Computed values

Within SevenNet-0+D3(BJ) (machine-learned potential), CaLaZnSbO6 in Cm is found to have an E_f of -2.44 eV atom⁻¹. Within r²SCAN, HfPS in P4/nmm is found to have an E_f of -1.31 eV atom⁻¹. Within HSE06, LaTiAlGe2 in I-4m2 (remark: doubtful: it includes the strain energy of another functional's geometry) is found to have an E_f of -0.68 eV atom⁻¹. Within PBEsol+D3(BJ), BaMgZn2Al2 in P-3m1 is found to have an E_f of -0.16 eV atom⁻¹. Within PET-OMat-S (machine-learned potential), cubic hafnium(IV) nitride is found to have an E_f of -1.66 eV atom⁻¹. Ba2Ga3Sn in Pmm2 was studied in PBEsol+D3(BJ), where its E_f equals -0.59 eV atom⁻¹. MgScCu2 in P4/mmm was studied in r²SCAN, where its E_f equals -0.17 eV atom⁻¹. Nb3V in Cmcm was studied in HSE06 (remark: doubtful: it includes the strain energy of another functional's geometry), where its E_f equals 0.06 eV atom⁻¹. Within r2SCAN+D3(BJ)-ATM+SOC, CsKRb2Mg4Sb4 in I4mm is found to have an E_f of -0.74 eV atom⁻¹. Within rev-vdW-DF2, Na4GaBr5 in I4/m (remark: doubtful: it includes the strain energy of another functional's geometry) is found to have an E_f of -1.57 eV atom⁻¹. Ga2AlIn2Sb5 in R3m was studied in r2SCAN+SOC, where its E_f equals -0.22 eV atom⁻¹. Within r²SCAN, HfTiAg4Al2 in P-6m2 is found to have an E_f of -0.01 eV atom⁻¹.